First-principles data

wurtzite GaN, substitutional K on the Ga site, charge -1, spin 1/2, about Cs symmetry, nucleus: Ga with 4 N at 1.93 to 1.96 Å, 1.96 Å from the atom with the most spin
functional: DD-PBE0 on HSE06 geometries
e²qQ/h for ⁶⁹Ga: 20.5 MHz
Voronoi spin population of the atom: -0.003 electrons